First-principles data

MgZn2O3 in Cm, +2.4% biaxial strain in the (100) plane by GGA-PBEsol => directional harmonic mean hole mass ⟨1/m_h*⟩⁻¹ 0.671 m_0, strain-induced change in total energy 7.415 meV atom⁻¹, mean in-plane stress σ_∥ (positive = tensile) 4.316 GPa
ordered SrTi₀.₅Hf₀.₅O₃ in I4/m, No. 87 by GGA-PBE (remark: doubtful) => directional harmonic mean hole mass ⟨1/m_h*⟩⁻¹ 2.035 m_0
Tl2Ge2Br3I3 in Cm by GGA-PBEsol => directional harmonic mean hole mass ⟨1/m_h*⟩⁻¹ 0.072 m_0
ordered Sc₀.₄Ga₀.₄Al₀.₂N in C2/m, No. 12 by mBJ => directional harmonic mean hole mass ⟨1/m_h*⟩⁻¹ 0.701 m_0
tetragonal MgH₂, at 4 GPa by GGA-PBE => directional harmonic mean hole mass ⟨1/m_h*⟩⁻¹ 0.978 m_0
ordered Ge₀.₂₅Si₀.₇₅ in P3m1, No. 156 by GLLB-SC => directional harmonic mean hole mass ⟨1/m_h*⟩⁻¹ 0.226 m_0
ordered Na₀.₇₅Li₀.₂₅S in P3̄m1, No. 164, -2.4% biaxial strain in the (0001) plane by GGA-PBE => directional harmonic mean hole mass ⟨1/m_h*⟩⁻¹ 1.525 m_0
cinnabar HgTe, +2% biaxial strain in the (0001) plane by GGA-PBE => directional harmonic mean hole mass ⟨1/m_h*⟩⁻¹ 0.756 m_0, strain-induced change in total energy 1.056 meV atom⁻¹, mean in-plane stress σ_∥ (positive = tensile) 0.244 GPa; vs lab value: unstrained HgTe (F-43m): hole mass 0.4 m_e (weighted average)
CdAlGaS4 in I-4, -3% biaxial strain in the (110) plane, other dimensions held by rev-vdW-DF2 => directional harmonic mean hole mass ⟨1/m_h*⟩⁻¹ 0.456 m_0, strain-induced change in total energy 12.96 meV atom⁻¹, mean in-plane stress σ_∥ (positive = tensile) -3.453 GPa
HfGeSi₂O₈ in Pm, No. 6, -1.5% biaxial strain in the (010) plane by GGA-PBEsol => directional harmonic mean hole mass ⟨1/m_h*⟩⁻¹ 1.545 m_0, strain-induced change in total energy 6.625 meV atom⁻¹, mean in-plane stress σ_∥ (positive = tensile) -7.396 GPa
Na2Ge2Cl3Br3 in P-4m2 by GGA-PBE (remark: doubtful: the gap is so narrow that the bands may be inverted) => directional harmonic mean hole mass ⟨1/m_h*⟩⁻¹ 0.028 m_0
ordered GaP₀.₂₅As₀.₇₅ in Amm2, No. 38, +3% biaxial strain in the (001) plane, other dimensions held by r²SCAN => directional harmonic mean hole mass ⟨1/m_h*⟩⁻¹ 0.103 m_0, strain-induced change in total energy 20.27 meV atom⁻¹, mean in-plane stress σ_∥ (positive = tensile) 4.584 GPa
ordered ScGa₀.₅Al₀.₅O₃ in P6̄m2, No. 187 by RPBE => directional harmonic mean hole mass ⟨1/m_h*⟩⁻¹ 1.136 m_0
Zn₂CdTe₃ in Cmc2₁, No. 36 by LDA => directional harmonic mean hole mass ⟨1/m_h*⟩⁻¹ 0.177 m_0
In₃GaAl₂N₆ in P3m1, No. 156, +2.4% biaxial strain in the (11-20) plane by vdW-DF-C09 => directional harmonic mean hole mass ⟨1/m_h*⟩⁻¹ 0.219 m_0
ordered Mg₀.₂₅Hg₀.₇₅S in Pm, No. 6 by vdW-DF-C09 => directional harmonic mean hole mass ⟨1/m_h*⟩⁻¹ 0.181 m_0
Ga₃AsP₂O₁₂ in C2, No. 5, -0.8% biaxial strain in the (001) plane by r²SCAN (remark: doubtful) => directional harmonic mean hole mass ⟨1/m_h*⟩⁻¹ 3.433 m_0
GeSc₂Se₂Te₂ in I4̄m2, No. 119, -2.4% biaxial strain in the (001) plane by r²SCAN => directional harmonic mean hole mass ⟨1/m_h*⟩⁻¹ 0.167 m_0, strain-induced change in total energy 15.51 meV atom⁻¹, mean in-plane stress σ_∥ (positive = tensile) -4.133 GPa
Hf₂PtNiGe₂ in P4̄m2, No. 115 by GGA-PBE (remark: doubtful: the gap is so narrow that the bands may be inverted) => directional harmonic mean hole mass ⟨1/m_h*⟩⁻¹ 0.405 m_0
ordered ScIn₀.₅Ga₀.₅Se₃ in R3, No. 146 by GGA-PBE (remark: doubtful) => directional harmonic mean hole mass ⟨1/m_h*⟩⁻¹ 0.672 m_0
ordered In₀.₅Ga₀.₂₅Al₀.₂₅N in Pm, No. 6, +2% uniaxial strain along [010] by LDA => directional harmonic mean hole mass ⟨1/m_h*⟩⁻¹ 0.348 m_0, strain-induced change in total energy 3.097 meV atom⁻¹, axial stress under uniaxial loading (tensile positive) 3.783 GPa
ScBi2GaO6 in R-3 by LDA => directional harmonic mean hole mass ⟨1/m_h*⟩⁻¹ 1.557 m_0
fluorite-type BaCl₂, +1.5% uniaxial strain along [001] by WC => directional harmonic mean hole mass ⟨1/m_h*⟩⁻¹ 1.146 m_0
CsNbWO₆ in Imma, No. 74, +3% biaxial strain in the (100) plane by r²SCAN => directional harmonic mean hole mass ⟨1/m_h*⟩⁻¹ 1.628 m_0, strain-induced change in total energy 23.70 meV atom⁻¹, mean in-plane stress σ_∥ (positive = tensile) 7.875 GPa
Rb6BiAs in P4/mmm, at 3 GPa by r²SCAN+D4+SOC (remark: doubtful) => directional harmonic mean hole mass ⟨1/m_h*⟩⁻¹ 0.523 m_0
ordered Sc₀.₅In₀.₂₅Al₀.₂₅N in Pmmm, No. 47 by GGA-PBE => directional harmonic mean hole mass ⟨1/m_h*⟩⁻¹ 0.345 m_0
cubic SrZrO3 in Pm-3m by TASK (remark: doubtful) => directional harmonic mean hole mass ⟨1/m_h*⟩⁻¹ 1.081 m_0
YScGaN3 in Imm2 by LDA => directional harmonic mean hole mass ⟨1/m_h*⟩⁻¹ 0.580 m_0
Sr2ZrTiO6 in Amm2 by GGA-PBEsol (remark: doubtful) => directional harmonic mean hole mass ⟨1/m_h*⟩⁻¹ 1.380 m_0
MoSeS in P6̄m2, No. 187 by GFN1-xTB (tight binding) (remark: doubtful: it relaxed to a cell whose proportions differ from the given one's by over 8%) => directional harmonic mean hole mass ⟨1/m_h*⟩⁻¹ 1.208 m_0
ordered Sn₀.₅Si₀.₅O₂ in R3̄m, No. 166, at 4 GPa by GGA-PBEsol (remark: doubtful) => directional harmonic mean hole mass ⟨1/m_h*⟩⁻¹ 3.675 m_0
ordered YSc₀.₅Ga₀.₅N₂ in P4mm, No. 99, on the lattice of Y2ScInN4 by LDA => directional harmonic mean hole mass ⟨1/m_h*⟩⁻¹ 0.349 m_0